## YGa2AlN4 (space group I-4)
DFT-PBEsol results
Debye temperature ΘD from the average sound velocity: 484.7 K

## AsSb (space group C2/m)
DFT-PBEsol results
Debye temperature ΘD from the average sound velocity: 250.3 K

## RbK3I4 (space group Cmmm), lattice parameters set to RbTl3I4 values
DFT (r2SCAN) results
Debye temperature ΘD from the average sound velocity: 131.5 K

## Mg3MnO4 (space group Cmmm)
DFT (r2SCAN) results
Debye temperature ΘD from the average sound velocity: 800.7 K

## CrV2ZnN (space group P4/mmm), lattice parameters set to CrFe2ZnN values
DFT (r2SCAN) results
remark: doubtful
Debye temperature ΘD from the average sound velocity: 541.2 K

## TaV2C2 (space group Immm)
hybrid DFT (HSE06) results
Debye temperature ΘD from the average sound velocity: 571.5 K

## Ta2Ge (space group I4/mmm)
DFT (r2SCAN) results
Debye temperature ΘD from the average sound velocity: 339.3 K

## Ti2Co3NiSi4 (space group C222)
DFT (r2SCAN) results
Debye temperature ΘD from the average sound velocity: 575.2 K